DFT results

Formula; Space group; Functional; Compression modulus [GPa]
CoFeNi5; Imm2, no. 44; SevenNet-0 (machine-learned potential); 178